DFT (PBEsol) gives Zn2CdHgS3Se in Amm2, no. 38 (+0.75% biaxial strain in the (100) plane) (remark: without LO-TO splitting) a highest zone-center phonon of 296 cm-1.
DFT (PBEsol) gives Ag3PS2Te2 in C2, no. 5 (remark: without LO-TO splitting) a highest zone-center phonon of 477 cm-1.
DFT (PBEsol) gives Ta2Fe2Ir3Rh in Fmmm, no. 69 (remark: without LO-TO splitting) a highest zone-center phonon of 244 cm-1.
r²SCAN+D3(BJ) gives HfSnS2Te2 in P3m1, no. 156 (+3% uniaxial strain along [11-20]) (remark: without LO-TO splitting) a highest zone-center phonon of 294 cm-1.
BEEF-vdW predicts that Si2CSn in Fmm2 (+3% biaxial strain in the (010) plane) (remark: without LO-TO splitting) has a highest zone-center phonon of 647 cm-1.
DFT (PBEsol) gives ScInGaN3 in P3m1 (remark: without LO-TO splitting) a highest zone-center phonon of 617 cm-1.
r2SCAN meta-GGA predicts that brookite TiO2 (+4.5% shear strain between [100] and [001]) (remark: without LO-TO splitting) has a highest zone-center phonon of 863 cm-1. As measured, unstrained TiO2 (rutile, P42/mnm) has a highest zone-centre phonon of 24.78 THz (B2g mode, Raman scattering).
PET-MAD-S 1.6 (machine-learned potential) predicts that ZrAuCu4 in F-43m, no. 216 (remark: without LO-TO splitting) has a highest zone-center phonon of 337 cm-1.
DFT (PBEsol) gives Ti6PtPd in Pm-3 (remark: without LO-TO splitting) a highest zone-center phonon of 300 cm-1.
DFT (PBEsol) predicts that ZnTiF6 in R-3, no. 148 (remark: without LO-TO splitting) has a highest zone-center phonon of 653 cm-1.
MACE-MPA-0 (machine-learned potential) predicts that Sr6S5Se in C2/m, no. 12 (+1.5% biaxial strain in the (001) plane) (remark: without LO-TO splitting) has a highest zone-center phonon of 212 cm-1.
DFT (PBEsol) predicts that BaY2O4 in Fd-3m, no. 227 (remark: without LO-TO splitting) has a highest zone-center phonon of 556 cm-1.